Simulation summary

* ZrSnS4 (Imma), (110) surface, 7.6 Å film: MACE-MPA-0+D3(BJ) (machine-learned potential) surface energy 0.60 J m-2
* As1 Ga3 Sb2 (11-20) surface (P3m1, trigonal), 8.6 Å slab: GGA-PBE electron affinity 3.98 eV
* O2 Pb1 Sn1 (110) surface (Imma, orthorhombic), 5.9 Å slab: PET-MAD-S 1.6 (machine-learned potential) surface energy 0.53 J m-2
* Re1 Si4 V1 (100) surface (C2/m, monoclinic), 15.4 Å slab: GGA-PBE work function 4.48 eV